Relaxed structures from a DFT study of these cases:
- a Si dangling bond (backed by two Si and one Ge, a centre of the Pb family) with added NH2 near the interface of SiO2 on Si0.75Ge0.25(001) strained to Si
- a Si dangling bond (backed by two Si and one Ge, a centre of the Pb family) near the interface of SiO2 on Si0.75Ge0.25(001) strained to Si

They can include metastable forms and reference structures, such as a clean host or a free molecule. Learned potentials proposed many of the starting structures, and made any amorphous part.

A periodic cell (Ge20H7NO69Si113), relaxed in r2SCAN:
210
Lattice="10.8886 0 0 0 10.8886 0 0.5327 0.1803 30.2467" pbc="T T T"
O 2.824 8.2 0.149
O 8.334 2.712 0.242
Si 4.415 4.116 0.627
Si 1.668 7.103 0.593
Si 3.945 9.322 0.625
Si 1.291 1.281 0.704
Si 9.152 9.106 0.741
Si 7.257 1.567 0.755
Si 9.45 3.78 0.832
Si 7.461 7.38 0.753
Si 2.823 5.416 1.839
Si 5.589 8.205 1.937
Si 2.834 0.043 1.966
Si 5.69 2.771 2.047
Si 8.329 5.526 1.961
Si 0.104 8.205 1.961
Si 8.297 10.852 2.089
Si 0.052 2.606 2.172
Si 4.221 1.407 3.32
Si 1.507 4.073 3.31
Si 4.21 6.778 3.253
Si 1.476 9.557 3.338
Si 7.005 4.154 3.391
Si 9.706 6.809 3.37
Si 6.857 9.554 3.403
Si 9.616 1.28 3.515
Si 2.875 8.175 4.648
Si 2.88 2.764 4.704
Ge 5.538 5.449 4.738
Si 8.302 8.19 4.705
Si 8.315 2.759 4.775
Ge 0.145 5.413 4.753
Ge 0.128 10.823 4.836
Ge 5.513 10.914 4.784
Ge 1.521 1.401 6.144
Ge 1.539 6.838 6.124
Ge 6.948 6.844 6.139
Si 4.157 9.504 6.135
Ge 6.933 1.414 6.171
Si 4.193 4.083 6.151
Si 9.665 4.064 6.174
Si 9.613 9.481 6.186
Si 5.548 2.761 7.545
Si 8.305 5.434 7.517
Si 2.871 5.451 7.536
Si 5.546 8.197 7.522
Si 11.006 8.157 7.527
Si 2.843 10.877 7.525
Si 8.294 10.89 7.541
Si 11.016 2.731 7.553
Si 4.181 1.385 8.865
Si 9.638 1.376 8.912
Si 1.513 4.076 8.89
Si 6.948 4.089 8.896
Si 4.206 6.835 8.906
Si 9.652 6.795 8.879
Si 1.476 9.52 8.885
Si 6.917 9.539 8.89
Si 8.296 8.168 10.218
Si 2.879 2.744 10.268
Si 8.296 2.75 10.289
Ge 5.571 5.442 10.29
Ge 11.004 5.41 10.271
Si 2.851 8.207 10.271
Ge 5.518 10.912 10.262
Ge 10.992 10.867 10.294
Si 9.59 9.483 11.646
Ge 1.531 1.377 11.68
Ge 6.877 1.42 11.694
Si 4.212 4.073 11.694
Si 9.653 4.068 11.7
Ge 1.514 6.804 11.671
Ge 6.975 6.837 11.694
Si 4.162 9.572 11.684
Si 11.028 2.718 13.048
Si 10.946 8.126 13.006
Si 5.551 8.238 12.999
Si 8.197 10.824 12.981
Si 2.909 5.442 13.069
Si 8.334 5.437 13.092
Si 2.857 10.911 13.138
Si 5.527 2.783 13.161
Si 9.582 1.285 14.237
Si 1.429 9.442 14.334
Si 1.542 4.069 14.401
Si 4.267 6.893 14.38
Si 6.86 9.531 14.44
Si 6.972 4.134 14.493
Si 9.65 6.819 14.48
Si 4.177 1.422 14.573
Si 10.884 10.767 15.576
Si 8.363 2.655 15.697
Si 2.83 8.188 15.721
Ge 11.093 5.444 15.805
Ge 5.775 5.736 15.838
Si 8.282 8.229 15.794
Si 3.009 2.991 15.937
Ge 5.559 10.913 15.937
O 1.002 0.992 16.233
Si 10.042 3.676 16.965
Si 4.208 4.607 17.081
Si 1.827 6.593 17.114
Si 9.424 9.764 17.097
Si 7.295 1.164 17.156
Si 3.975 9.607 17.185
Si 0.757 2.065 17.419
O 2.29 2.639 17.444
Ge 6.988 7.146 17.484
O 3.03 5.612 17.649
O 8.372 10.91 17.651
H 3.003 0.734 18.102
N 3.022 10.619 18.179
O 5.018 3.971 18.344
H 9.611 4.039 18.324
O 1.117 7.232 18.435
O 9.992 8.966 18.419
O 6.805 2.007 18.466
Si 5.411 8.521 18.613
O 11.159 1.246 18.733
H 2.42 10.278 18.911
Si 6.318 3.407 19.115
O 7.549 4.468 19.168
O 9.613 6.412 19.212
Si 10.64 7.675 19.169
Si 8.028 6.018 19.383
O 6.003 9.818 19.463
O 4.826 7.493 19.768
Si 10.9 1.261 20.327
O 5.834 3.128 20.615
O 9.319 1.199 20.716
O 11.06 8.15 20.658
O 0.666 2.62 20.871
Si 5.653 10.406 20.938
O 0.697 10.79 20.915
O 4.663 0.792 20.994
O 7.748 6.335 20.966
O 3.25 2.957 21.241
Si 4.59 7.664 21.366
Si 4.714 2.342 21.465
O 1.594 4.977 21.611
Si 10.938 9.461 21.596
O 7.035 10.905 21.59
O 3.058 7.266 21.693
Si 8.592 0.269 21.842
Si 1.774 3.357 21.779
O 4.93 9.203 21.762
O 9.359 9.731 21.85
O 5.536 6.685 22.23
Si 7.033 6.115 22.411
Si 2.334 6.085 22.53
O 7.001 4.553 22.865
O 5.21 2.529 22.998
O 0.795 9.203 22.996
O 8.751 0.978 23.277
O 1.492 2.841 23.282
O 3.467 5.255 23.336
O 1.341 6.722 23.626
O 7.742 6.968 23.592
Si 6.208 3.506 23.827
H 1.948 3.245 24.028
Si 0.681 8.094 24.165
O 10.038 7.783 24.492
Si 8.096 1.215 24.728
O 7.208 2.567 24.68
O 5.342 4.376 24.884
Si 3.919 5.129 24.872
Si 8.606 7.232 24.934
O 7.195 10.804 25.139
O 2.749 4.213 25.534
O 1.398 8.641 25.486
O 4.04 6.584 25.551
O 8.755 5.826 25.74
O 9.322 1.444 25.755
O 7.961 8.369 25.902
O 5.442 8.835 25.939
Si 6.888 9.561 26.144
H 2.844 10.625 26.099
O 0.762 2.698 26.381
Si 4.544 7.671 26.644
Si 2.157 9.456 26.657
Si 2.038 3.578 26.838
Si 10.161 2.246 26.872
O 9.365 3.623 27.217
Si 8.98 5.202 27.219
O 3.255 8.416 27.285
O 3.12 2.63 27.568
O 5.293 4.164 27.643
O 6.929 10.191 27.643
O 1.631 4.797 27.808
O 5.401 6.845 27.753
O 1.085 9.965 27.762
O 10.187 6.045 27.929
O 5.375 1.457 27.961
O 7.606 5.377 28.044
O 10.357 1.205 28.105
Si 4.573 2.831 28.242
Si 6.024 5.457 28.32
Si 6.159 0.244 28.712
Si 0.587 5.545 28.784
Si 11.029 10.778 28.793
O 9.92 9.761 29.409
O 1.389 6.75 29.504
O 5.108 10.209 29.531
H 7.71 7.33 29.564
O 7.228 0.949 29.691
O 4.426 3.127 29.83
O 10.927 4.468 29.848
O 5.771 5.374 29.927
H 2.348 2.418 29.973
O 0.981 0.346 30.092

A periodic cell (Ge20H7NO69Si113), relaxed in HSE06:
210
Lattice="10.8886 0 0 0 10.8886 0 0.5327 0.1803 30.2467" pbc="T T T"
O 2.832 8.191 0.181
O 8.332 2.711 0.276
Si 4.422 4.12 0.642
Si 1.678 7.095 0.618
Si 1.296 1.268 0.72
Si 3.95 9.314 0.652
Si 7.259 1.563 0.776
Si 7.473 7.377 0.786
Si 9.164 9.104 0.765
Si 9.45 3.775 0.861
Si 2.836 5.416 1.862
Si 2.831 0.028 1.987
Si 8.332 5.521 1.99
Si 0.111 8.197 1.98
Si 5.597 8.2 1.958
Si 5.688 2.765 2.06
Si 8.302 10.848 2.105
Si 0.06 2.597 2.186
Si 4.219 1.402 3.33
Si 1.516 4.066 3.32
Si 4.217 6.777 3.272
Si 7.005 4.147 3.405
Si 9.711 6.806 3.387
Si 1.479 9.547 3.357
Si 6.865 9.55 3.416
Si 9.621 1.276 3.528
Si 2.885 2.76 4.714
Si 2.882 8.17 4.662
Si 8.307 8.188 4.714
Si 8.319 2.756 4.782
Ge 0.153 5.406 4.761
Ge 5.542 5.445 4.752
Ge 0.131 10.818 4.848
Ge 5.516 10.911 4.791
Ge 1.544 6.832 6.133
Ge 6.953 6.841 6.148
Si 4.162 9.501 6.143
Ge 1.525 1.398 6.153
Ge 6.936 1.411 6.177
Si 4.195 4.078 6.16
Si 9.669 4.06 6.179
Si 9.614 9.476 6.195
Si 5.552 2.759 7.548
Si 2.876 5.446 7.542
Si 8.312 5.429 7.52
Si 5.55 8.196 7.527
Si 11.009 8.153 7.529
Si 2.851 10.874 7.529
Si 8.297 10.886 7.545
Si 11.018 2.729 7.557
Si 4.187 1.385 8.866
Si 9.638 1.375 8.911
Si 1.516 4.073 8.89
Si 6.954 4.084 8.893
Si 4.208 6.834 8.906
Si 9.655 6.794 8.876
Si 1.482 9.516 8.879
Si 6.92 9.537 8.892
Si 8.3 8.165 10.212
Si 2.882 2.742 10.262
Si 8.297 2.746 10.286
Ge 5.576 5.439 10.282
Ge 11.008 5.412 10.267
Si 2.853 8.206 10.265
Ge 5.525 10.913 10.263
Ge 10.998 10.864 10.283
Si 9.598 9.481 11.633
Ge 1.535 1.372 11.67
Ge 6.884 1.42 11.701
Si 4.215 4.07 11.684
Si 9.652 4.068 11.688
Ge 1.517 6.805 11.669
Ge 6.976 6.837 11.686
Si 4.161 9.573 11.676
Si 11.034 2.724 13.025
Si 10.945 8.129 12.999
Si 5.553 8.242 12.983
Si 8.219 10.819 12.974
Si 2.917 5.443 13.056
Si 8.332 5.433 13.078
Si 2.86 10.91 13.13
Si 5.516 2.779 13.157
Si 9.598 1.299 14.223
Si 1.424 9.451 14.325
Si 1.551 4.064 14.374
Si 4.267 6.902 14.365
Si 6.866 9.532 14.418
Si 6.96 4.138 14.472
Si 9.645 6.816 14.46
Si 4.173 1.413 14.571
Si 10.868 10.767 15.569
Si 8.344 2.649 15.66
Si 2.812 8.17 15.708
Ge 11.093 5.435 15.764
Ge 5.768 5.742 15.824
Si 8.26 8.209 15.771
Si 2.994 2.983 15.926
Ge 5.551 10.886 15.917
O 0.996 0.912 16.34
Si 10.014 3.68 16.91
Si 7.283 1.155 17.12
Si 4.199 4.6 17.057
Si 1.812 6.572 17.101
Si 9.394 9.745 17.059
Si 3.965 9.555 17.178
Si 0.728 2.092 17.424
O 2.245 2.681 17.412
Ge 6.979 7.14 17.485
O 3.025 5.605 17.623
O 8.361 10.903 17.614
H 2.062 10.821 17.797
N 2.875 10.385 18.195
O 5.022 3.976 18.315
H 9.581 4.068 18.261
O 6.801 2.014 18.423
O 1.082 7.184 18.414
O 9.981 8.945 18.365
Si 5.406 8.513 18.626
O 11.136 1.333 18.771
H 3.197 10.885 19.009
Si 6.309 3.401 19.091
Si 10.629 7.677 19.146
O 7.54 4.46 19.17
O 9.592 6.421 19.223
Si 8.019 6.008 19.392
O 5.958 9.833 19.466
O 4.847 7.492 19.792
Si 10.875 1.306 20.36
O 5.805 3.103 20.579
O 11.053 8.186 20.619
O 9.293 1.236 20.742
O 0.631 2.655 20.929
Si 5.642 10.408 20.95
O 0.666 10.835 20.936
O 4.629 0.781 20.973
O 7.736 6.314 20.974
O 3.226 2.95 21.246
Si 4.692 2.334 21.446
Si 4.6 7.668 21.386
O 1.598 4.989 21.643
Si 10.919 9.483 21.567
O 7.018 10.927 21.588
O 3.071 7.267 21.709
Si 8.577 0.275 21.843
Si 1.767 3.371 21.812
O 4.934 9.208 21.78
O 9.335 9.737 21.807
O 5.551 6.706 22.257
Si 7.037 6.108 22.425
Si 2.338 6.102 22.551
O 6.975 4.548 22.873
O 5.205 2.513 22.971
O 0.759 9.213 22.973
O 8.744 0.937 23.297
O 1.51 2.854 23.315
O 3.462 5.27 23.362
O 1.344 6.754 23.635
O 7.771 6.942 23.602
Si 6.189 3.485 23.818
H 1.953 3.269 24.059
Si 0.675 8.125 24.158
O 10.044 7.801 24.519
Si 8.088 1.204 24.738
O 7.193 2.546 24.659
O 5.314 4.327 24.887
Si 3.915 5.119 24.892
Si 8.617 7.233 24.948
O 7.19 10.803 25.172
O 1.407 8.701 25.456
O 2.731 4.224 25.555
O 4.069 6.564 25.574
O 9.314 1.463 25.756
O 8.779 5.837 25.764
O 7.951 8.367 25.903
O 5.44 8.829 25.972
H 2.869 10.641 26.148
Si 6.883 9.557 26.168
O 0.762 2.692 26.408
Si 4.542 7.661 26.665
Si 2.159 9.466 26.662
Si 10.156 2.245 26.881
Si 2.034 3.576 26.859
O 9.368 3.624 27.231
Si 8.989 5.205 27.238
O 3.236 8.397 27.276
O 3.131 2.639 27.578
O 5.314 4.157 27.663
O 6.92 10.187 27.667
O 1.625 4.783 27.838
O 5.391 6.838 27.783
O 1.079 9.957 27.765
O 5.371 1.456 27.998
O 7.61 5.389 28.05
O 10.192 6.037 27.96
O 10.344 1.186 28.099
Si 4.578 2.836 28.261
Si 6.032 5.456 28.339
Si 6.159 0.242 28.739
Si 0.589 5.536 28.815
Si 11.028 10.772 28.797
O 9.933 9.755 29.434
O 1.401 6.731 29.535
H 7.727 7.318 29.6
O 5.116 10.208 29.566
O 7.229 0.946 29.715
O 4.417 3.147 29.843
O 10.924 4.47 29.882
O 5.787 5.369 29.944
H 2.386 2.404 30.009
O 0.985 0.358 30.083
